Computed values

- amorphous Al54La46 oxynitride with 5% N: r²SCAN+rVV10 (remark: a learned potential made the glass) material density 4.767 g/cm3, tensile modulus 95.0 GPa, average cation CN 5.33, average bond length 2.205 Å, per-atom formation energy -3.36 eV per atom